Calculated properties

Calculations on Ca impurity in Ir1 Si1 (space group Pnma) (element-rich limits at μ<sub>i</sub> = μ<sub>i</sub>(pure element) or where a vacancy formation energy reaches zero, other compounds neglected) with RPBE on r²SCAN geometries (remark: the same calculation in r2SCAN missed its lab check; may not be converged with the cell's size; this route is in doubt) yield a Q (V_Si mechanism, equilibrium, Ir-rich, from the most stable site) of 2.23 eV and a Q (V_Si mechanism, equilibrium, Si-rich, from the most stable site) of 5.75 eV.